* low-density amorphous InGaZnO4 (5.53 g/cm³), Ga atom (bonded to 4 O at 1.82 to 1.89 Å), undefected host, quenched structure no. 7: LAK on r²SCAN geometries (remark: such values missed their lab check; a learned potential made the glass) C_Q(⁷¹Ga) 13.9 MHz